First-principles data

Task: estimate the r²SCAN result for the (001) facet of zabuyelite (lithium carbonate) (thickness t = 8.7 Å) (remark: doubtful: it includes the strain energy of another functional's geometry).
Answer: surface energy 0.26 J/m²

Q: What does MACE-MPA-0 (machine-learned potential) give for the (10-10) surface of hcp Hf (P63/mmc) (13.7 Å film)?
A: The surface energy is 1.83 J/m².

Task: estimate the GGA-PBEsol result for In2PSbSr (11-20) (P6_3mc) (thickness t = 4.4 Å) (remark: doubtful: it includes the strain energy of another functional's geometry).
Answer: surface energy 0.52 J/m²

Q: What does revPBE give for the (001) facet of galena (lead(II) sulfide) (Fm-3m) (thickness t = 5.9 Å) (remark: doubtful: it includes the strain energy of another functional's geometry)?
A: The surface energy is 0.02 J/m².

Task: estimate the GGA-PBEsol result for NiS2Ti (010) (Imm2) (thickness t = 5.6 Å).
Answer: surface energy 1.91 J/m²

Task: estimate the SevenNet-0+D3(BJ) (machine-learned potential) result for half-Heusler NiSbSc (110) (thickness t = 4.3 Å).
Answer: surface energy 1.50 J/m²

Q: What does GGA-PBEsol give for C2NbTa (11-20) (P-6m2) (thickness t = 4.6 Å) (remark: doubtful: it includes the strain energy of another functional's geometry)?
A: The surface energy is 2.89 J/m².

Task: estimate the GGA-PBE result for CdCu2 (110) (I4/mmm) (thickness t = 6.5 Å).
Answer: surface energy 0.95 J/m²